{"compound": "ordered MgTe₀.₇₅S₀.₂₅", "space_group": "Amm2, orthorhombic", "method": "GGA-PBEsol", "remark": "doubtful: the cell and its end members may not have kept one structure", "energy relative to the composition-weighted average of MgTe and MgS in their P42/mnm forms [meV atom⁻¹]": 31.81}